ordered Na0.75Li0.25Cl0.75Br0.25 (space group P4/mmm)
functional: DFT (r2SCAN)
hole mass (harmonic mean over directions): 1.252 m_e
highest zone-centre vibration of the computed cell: 217.9 cm⁻¹

NaBiSe2 (space group R3m)
functional: WC
hole mass (harmonic mean over directions): 0.728 m_e

TlTeO3F (space group P21/m)
functional: TASK
hole mass (harmonic mean over directions): 1.323 m_e

Hg2InAlI4 (space group P1)
functional: DFT (r2SCAN)
hole mass (harmonic mean over directions): 0.504 m_e

SrZnC2O6 (space group R-3)
functional: DFT (r2SCAN)
hole mass (harmonic mean over directions): 2.687 m_e

ordered ZnHf0.5Ti0.5O3 (space group R3)
functional: N12
hole mass (harmonic mean over directions): 2.186 m_e

Hg4C4PN7 (space group P1)
functional: DFT (LDA)
hole mass (harmonic mean over directions): 0.986 m_e

Fr2LuAgBr6 (space group Fm-3m)
functional: DFT (r2SCAN)
hole mass (harmonic mean over directions): 0.705 m_e

CdAlBiTe (space group R3m)
functional: mBJ
hole mass (harmonic mean over directions): 0.112 m_e

Zn2SiO4 (space group I-42m)
functional: DFT-PBEsol
hole mass (harmonic mean over directions): 1.743 m_e
shear modulus (Hill average): 34.95 GPa
Young's modulus (Hill average): 94.66 GPa
elastic constant C11: 138.6 GPa
elastic constant C12: 88.25 GPa

Mg3InAlS6 (space group R3m)
functional: DFT (LDA)
hole mass (harmonic mean over directions): 0.626 m_e

Zr2TiS3H3Cl3 (space group Cm)
functional: optPBE-vdW
hole mass (harmonic mean over directions): 0.969 m_e